Calculated properties

At the ωB97X-D3(BJ) level, the product complex of the gas-phase reaction Hf(MeCp)2(CH3)2 + SiH(NH2)3 → HfH(MeCp)(CH3)2 + Si(NH2)3(cyclo[C(CH3)CHCHCHCH]) (singlet; second reactant: a molecular model of a hydride on nitride; surface modeled: silicon nitride) shows a Si–C separation for the bond created by the reaction of 1.90 Å and a MBO(Si–C) for the bond formed during the reaction of 0.91.